Computed values

| Crystal | System | Method | Remark | Result |
|---|---|---|---|---|
| low-density a-InGaZnO₄ (ρ = 5.53 g/cm³) | O atom (bonded to 2 In and 1 Ga; 2.63 Å from the defect) at interstitial H (charge -1; as a hydroxyl; nearest metals Zn at 2.4 Å, Zn at 2.5 Å, Zn at 2.6 Å, In at 3.3 Å and Ga at 3.4 Å) | HSE06 on r2SCAN geometries | such values missed their lab check; a learned potential made the glass; it may ionize in a larger cell; metals trap two of the electrons, and in HSE06 such forms are almost never as stable as charge +1; includes a lasting rearrangement of the glass | quadrupole coupling C_Q of ¹⁷O 5.06 MHz |
| amorphous SiO₂ with 4.1×10¹⁴ OH/cm² | reaction O-H* + SiMe3(OMe) → O-SiMe3* + MeOH (first ligand exchange), surface supercell of 1.45 nm² | r2SCAN+rVV10 | not checked against measurements; one patch of a glass that a learned potential made | adsorption energy before reaction (negative if bound) -1.04 eV; reaction energy (from the separated reactants to the separated products) -0.46 eV; reaction energy (from the separated reactants to the adsorbed products, before desorption) -0.84 eV; desorption energy of the gaseous product 0.38 eV |